Simulation summary

Pb2ZrTiO6 [Pmm2], -1% biaxial strain in the (010) plane by PBE → longest Pb bond length in the first coordination shell 2.921 Å, lattice strain Δd/d0 of the (010) planes 0.698 %